DFT results

transition-state theory on r²SCAN+rVV10 (no better than guessing on published processes) run on bare Mo(110) as against amorphous SiO₂ with 4.1 × 10¹⁴ OH/cm², initial uptake of MoCl5 after the inhibitor acetylacetone (enol) (100 Pa; a layer with a one-molecule gap in each cell wherever it stays), precursor pressure of 10 Pa (remark: this method missed its lab check on sticking probabilities; first steps on ideal surfaces, not a film's selectivity; one patch of a glass that a learned potential made; the slab has a lower form; this approach missed its lab check on selectivity; uptake on Mo(110) may be too high; uptake on SiO2 may be too low) finished: base-10 logarithm of the uptake rate on Mo(110) relative to SiO₂ at 250 °C = 1.0, base-10 logarithm of the uptake rate on Mo(110) relative to SiO₂ at 400 °C = 1.8, base-10 logarithm of the uptake rate on Mo(110) relative to SiO₂ at 550 °C = 2.2